DFT results

Within r²SCAN, La6AgGa5 [Immm, no. 71] is found to have a mean La Bader volume of 24.9 Å^3, a mean Ag Bader volume of 28.5 Å^3 and a mean Ga Bader volume of 29.6 Å^3.
Within r²SCAN, TaNb2Sb [Ama2, no. 40] is found to have a C44 of 125 GPa, a C55 of 73.0 GPa and a C66 of 72.9 GPa.
Within r²SCAN, Mn4Zn5 [I4/mmm, no. 139] is found to have a magnetic moment of 0.00 μB/atom.
PbLaInCl6 [P-31c, no. 163] was studied in r2SCAN+rVV10, where its hull distance equals 107 meV/atom, its energy of cohesion equals 3.86 eV/atom, its crystal density equals 3.70 g/cm^3 and its formation enthalpy with spin-orbit coupling equals -1.844 eV/atom.
TiPt6Zn [P4/mmm, no. 123] was studied in r²SCAN, where its mean Ti Bader volume equals 8.6 Å^3, its mean Pt Bader volume equals 16.7 Å^3 and its mean Zn Bader volume equals 10.0 Å^3.
Y2Ni3ZnSn4 [P-4m2, no. 115] was studied in r²SCAN, where its mean Y Bader volume equals 16.9 Å^3, its mean Ni Bader volume equals 17.1 Å^3, its mean Zn Bader volume equals 16.4 Å^3 and its mean Sn Bader volume equals 23.6 Å^3.
Within r2SCAN+rVV10, LiGaI3 [P2_1/m, no. 11] is found to have an avg. Bader charge (Li) of 0.91 e, an avg. Bader charge (Ga) of 0.76 e and an avg. Bader charge (I) of -0.56 e.
Within r²SCAN, Li2CdSiS4 [Pmn2_1, no. 31] is found to have a mean Li Bader volume of 3.6 Å^3, a mean Cd Bader volume of 20.2 Å^3, a mean Si Bader volume of 5.7 Å^3 and a mean S Bader volume of 33.0 Å^3.